DFT results

CsBa2GaTe4 [Pnma]
functional: r2SCAN+rVV10
formation energy: -1.4 eV/atom

LiNbTeSe [P63mc]
functional: r2SCAN
formation energy: -1.0 eV/atom